r²SCAN+U gives InAl2TiO6 (Pna21) (remark: the magnetic order is undecided) a largest atom-resolved magnetic moment of 0.65 μB, a magnetisation μ$_{0M}$ of 0.11 T and an energetic preference for ferromagnetism over the lowest-lying alternative ordering of 0.0 meV per magnetic atom.

r²SCAN+rVV10 gives TiGeMoS$_{4}$ (P3) a magnetic moment per atom of 0.0 μB per atom.